First-principles data

r2SCAN predicts that rhombohedral Ca$_2$Ge$_2$O$_6$(O$_2$) (R3) (remark: the magnetic order is undecided) has a maximum local magnetic moment of 0.57 μB, a magnetization of 0.14 T and a ferromagnetic stabilization energy relative to the lowest competing magnetic order of 0.0 meV per magnetic atom. r2SCAN gives the (100) surface of RuO2 (P42/mnm) a WF of 5.9 eV. Measurements on RuO2 (tetragonal, P42/mnm) find a work function of 5.2 eV. r2SCAN+rVV10 gives a (01$\bar{1}$2)-oriented surface of rhombohedral Sb$_2$Te$_3$ (R$\bar{3}$m) a surface energy per unit area of 0.4 J/m2. r2SCAN+rVV10 gives triclinic La$_2$YB$_3$N$_6$ (P$\bar{1}$) a net magnetization of 0.0 μB per atom. r2SCAN+rVV10 gives orthorhombic LaVP$_2$ (Pcca) an E$_f$ of -1.3 eV per atom. r2SCAN gives tetragonal Mn$_3$Zn (P4/mmm) a net magnetization of 0.9 μB per atom. r2SCAN+rVV10 predicts that hexagonal Ti$_2$Nb$_7$WSe$_{16}$ (P$\bar{6}$m2) has an E$_f$ of -1.1 eV per atom. r2SCAN+U gives orthorhombic V$_2$SiO$_4$ (Pnma) a crystallographic density D$_x$ of 4.16 g/cm3.